First-principles data

compound; space group; theory; result
Ca2Ni2Ge; C2/c; DFT (r2SCAN); "imaginary dielectric function ε2 (interband only) at 3 eV 8.9; imaginary dielectric function ε2 (interband only) at 5 eV 5.3"
tetragonal IrPd2Zn4 intermetallic; I4/mmm; DFT (r2SCAN); "imaginary dielectric function ε2 (interband only) at 0.5 eV 20; imaginary dielectric function ε2 (interband only) at 0.75 eV 15; imaginary dielectric function ε2 (interband only) at 1 eV 12; imaginary dielectric function ε2 (interband only) at 1.25 eV 18; imaginary dielectric function ε2 (interband only) at 1.5 eV 18; imaginary dielectric function ε2 (interband only) at 2 eV 15"
Cu8Ga; I4/mmm; DFT (r2SCAN); "imaginary dielectric function ε2 (interband only) at 0.5 eV 79; imaginary dielectric function ε2 (interband only) at 0.75 eV 26; imaginary dielectric function ε2 (interband only) at 1 eV 11; imaginary dielectric function ε2 (interband only) at 1.25 eV 6.4; imaginary dielectric function ε2 (interband only) at 1.5 eV 3.6; imaginary dielectric function ε2 (interband only) at 2 eV 4.4"
tetragonal CaCuAu3 intermetallic; I4mm; DFT (r2SCAN); "imaginary dielectric function ε2 (interband only) at 0.5 eV 74; imaginary dielectric function ε2 (interband only) at 0.75 eV 47; imaginary dielectric function ε2 (interband only) at 1 eV 35; imaginary dielectric function ε2 (interband only) at 1.25 eV 24; imaginary dielectric function ε2 (interband only) at 1.5 eV 15; imaginary dielectric function ε2 (interband only) at 2 eV 12"